First-principles data

Calculations on tetragonal Ti5SiSb2 (100) (I4/mcm) with RPBE yield an adsorption energy of H by RPBE of -1.02 eV, an adsorption energy of OH by RPBE of -2.21 eV and an adsorption energy of H less that of OH by RPBE of 1.19 eV.

Calculations on the (01-18) surface of CdInPS (R3m) with r2SCAN+rVV10 yield a semilocal electron affinity of 4.43 eV and a semilocal ionisation energy of 5.66 eV.

With r2SCAN+U, we obtain for Mn2As2O7 (C2/m) a formation energy of -1.8 eV per atom.

With r²SCAN, we obtain for the (001) surface of Cu3Sn (Cmcm) a work function of 4.7 eV.

With r²SCAN, we obtain for tetragonal TaV2W2Si10 (I4/mmm) a net magnetic moment of 0.0 μB per atom.

With the study of adsorption in HSE06+D4 (starting from r2SCAN's structures), we obtain for monoclinic Nb2NiSi2 (31-1) (C2/m) an adsorption energy of O by HSE06+D4 of -2.762 eV.

With r2SCAN+rVV10, we obtain for monoclinic Cu2HfSe3 (C2/m) a bulk modulus of 59 GPa.

Calculations on cubic Dy4Cu3Ga (Im-3m) with r²SCAN yield a shear modulus of 42 GPa and a Young's modulus of 107 GPa.

With HSE06, we obtain for orthorhombic GdV2O4 (Pnma) a computed least direct gap of 0.80 eV.

With r²SCAN, we obtain for a carbon interstitial defect in monoclinic ordered Sc0.25Al0.75N (Cm) a binding energy of one added C atom of -4.64 eV, a volume that one added C atom takes up of 13.6 Å³ and a change of the cell's net moment with one C atom added of 2 μB.

Calculations on tetragonal Ca15Cu16MnO32 (I4/mmm) with r2SCAN+U yield a net magnetic moment of 0.1 μB per atom.

With r²SCAN, we obtain for the (11-2) surface of Ca2TaMoO6 (P21/c) a surface energy of 1.5 J/m².

Calculations on rhombohedral ABBF (11-20) (R3) with band alignment in G0W0 (on r2SCAN's bands) (remark: from the mean of two faces 0.5 eV apart; a learned potential puts a cut that couldn't be used 0.46 J/m² lower) yield an ionisation energy by G0W0 of 10.99 eV and an electron affinity by G0W0 at the most stable face of 0.95 eV.

With r²SCAN, we obtain for orthorhombic ScFeB4 (041) (Pbam) (non-spin-polarized) a work function of 4.5 eV.

Calculations on orthorhombic Sr5In2Bi6 (Pbam) (face: (0 1 0)) with r2SCAN+rVV10, with faces that a learned potential relaxed and DFT didn't yield a formation energy of a 5 nm particle, from slabs that a learned potential relaxed and DFT didn't of -0.700 eV per atom.

With r²SCAN, we obtain for the (100) surface of CeCoGa (C2/m) (no spin) a surface energy of 1.0 J/m².

With PBEsol, we obtain for the (11-21) surface of BaPd3Cu2 (P6/mmm) a surface energy of 1.3 J/m².

With r2SCAN+rVV10, we obtain for monoclinic LuMoO4 (P2/c) a formation energy of -2.9 eV per atom.

With r²SCAN, we obtain for orthorhombic La3Mg2Pd3In (Amm2) a shear modulus of 24 GPa and a Young's modulus of 65 GPa.

Calculations on MnRh36Sn23 (R3) with r²SCAN yield a largest atomic moment of 3.86 μB, a magnetisation of 0.05 T, a size of the spin polarisation at Fermi level of 10 % and a lead of parallel spins over the best other order of 5 meV per magnetic atom.

Calculations on hexagonal AuCd5 (P-62m) (face: (0 0 1)) with a learned potential, on slabs that it relaxed and DFT didn't yield a mean surface energy of the equilibrium shape, from slabs that a learned potential relaxed and DFT didn't of 0.86 J/m², a share of the equilibrium shape on its main form of face, from slabs that a learned potential relaxed and DFT didn't of 27 %, a flatness of the equilibrium shape, from slabs that a learned potential relaxed and DFT didn't of 1, an elongation of the equilibrium shape, from slabs that a learned potential relaxed and DFT didn't of 1.08, a sphericity of the equilibrium shape, from slabs that a learned potential relaxed and DFT didn't of 0.95 and a share of the equilibrium shape on {001}, from slabs that a learned potential relaxed and DFT didn't of 14.2 %.

With r²SCAN, we obtain for a neutral missing magnesium atom in orthorhombic Mg2CdSe3 (Cmc21) a change of the net moment by a vacancy of 0.00 μB.

With r²SCAN, we obtain for triclinic Na3SnO3(NH2) (P-1) a hole self-trapping energy of 0.846 eV and a depth of the self-trapped hole's level of 2.14 eV.

With r2SCAN+rVV10, we obtain for orthorhombic Zn4Si2O7(OH)2·H2O (Imm2) a density of 3.52 g/cm³, an energy above competing phases of 17 meV/atom and a cohesive energy of 4.62 eV/atom. In the lab, Zn4Si2O7(OH)2·H2O (Imm2) shows a density of 3.45 g/cm³ (hemimorphite).